First-principles data

[SCAN] Cs1 Mo1 O6 Se1 (P312), on the lattice of CsMoTeO6: density of states within about 0.2 eV of the Fermi level = 0.169 states/eV per atom
[DFT (r2SCAN)] Mo2RhNi (Pmmn), +0.75% biaxial strain in the (001) plane: density of states within about 0.2 eV of the Fermi level = 0.649 states/eV per atom, energy relative to the unstrained cell = 2.169 meV/atom, mean in-plane stress, positive in tension = 3.545 GPa
[DFT (r2SCAN)] potassium zirconium tantalum oxide (K2ZrTaO6) (Fm-3m), +2.25% biaxial strain in the (001) plane, other dimensions held: density of states within about 0.2 eV of the Fermi level = 0.549 states/eV per atom, energy relative to the unstrained cell = 17.60 meV/atom, mean in-plane stress, positive in tension = 8.563 GPa
[r²SCAN+SOC] AlGa4NSb4 (R3m): density of states within about 0.2 eV of the Fermi level = 0.094 states/eV per atom
[v2-sregTM] MoSi2-type Ti2Pd (I4/mmm), +0.5% uniaxial strain along [001]: density of states within about 0.2 eV of the Fermi level = 0.642 states/eV per atom, mean Fermi velocity = 4.140 10⁵ m/s
[OFR2] intermetallic ZrCo5 (F-43m): density of states within about 0.2 eV of the Fermi level = 1.245 states/eV per atom, spin polarisation near the Fermi level = -74.76 %, largest spin moment on one atom = 1.709 μB
[WC] Co2AgNi5 (P2), +1.5% biaxial strain in the (001) plane: density of states within about 0.2 eV of the Fermi level = 1.286 states/eV per atom, spin polarisation near the Fermi level = -73.99 %, largest spin moment on one atom = 1.784 μB
[LAK] intermetallic TaNi4Al5 (P4/mmm): density of states within about 0.2 eV of the Fermi level = 0.389 states/eV per atom
[BEEF-vdW] intermetallic Ti3Co5 (Cmmm), -0.5% uniaxial strain along [001]: density of states within about 0.2 eV of the Fermi level = 0.622 states/eV per atom, spin polarisation near the Fermi level = -16.98 %, largest spin moment on one atom = 0.548 μB
[DFT (r2SCAN)] Tl2AsBi (I-42d), on the lattice of In2AsBi: density of states within about 0.2 eV of the Fermi level = 0.099 states/eV per atom
[hybrid DFT (HSE06)] intermetallic RhLi7 (Fm-3m), +1.12% shear strain between [001] and [110]: density of states within about 0.2 eV of the Fermi level = 0.321 states/eV per atom, energy relative to the unstrained cell = -0.196 meV/atom, shear stress = 0.211 GPa
[PBEsol+D3(BJ)] ZnAuSb (P63mc): density of states within about 0.2 eV of the Fermi level = 0.387 states/eV per atom
[r²SCAN+D3(BJ)] tantalum titanium selenide (TaTi2Se6) (C2/m), -3.6% biaxial strain in the (001) plane, other dimensions held: density of states within about 0.2 eV of the Fermi level = 0.381 states/eV per atom, energy relative to the unstrained cell = 20.60 meV/atom, mean in-plane stress, positive in tension = -4.485 GPa
[DFT (PBEsol)] LaZrO2 (R-3m): density of states within about 0.2 eV of the Fermi level = 0.447 states/eV per atom, mean Fermi velocity = 6.143 10⁵ m/s
[hybrid DFT (HSE06)] europium cobalt arsenide (EuCo4As3) (P4/mmm), on the lattice of EuCo4P3: density of states within about 0.2 eV of the Fermi level = 0.267 states/eV per atom, spin polarisation near the Fermi level = -0.52 %, largest spin moment on one atom = 6.873 μB
[optPBE-vdW] intermetallic Ta3VCo2 (Fmm2), +1.5% uniaxial strain along [001]: density of states within about 0.2 eV of the Fermi level = 0.958 states/eV per atom, energy relative to the unstrained cell = 1.800 meV/atom, uniaxial stress, positive in tension = 2.553 GPa